{"compound": "BaMgP2Sr", "space_group": "Cmc2_1", "method": "r2SCAN+rVV10", "electron effective mass along a [m₀]": 0.29, "conduction-band effective mass along b [m₀]": 0.89, "electron effective mass along [001] [m₀]": 1.1}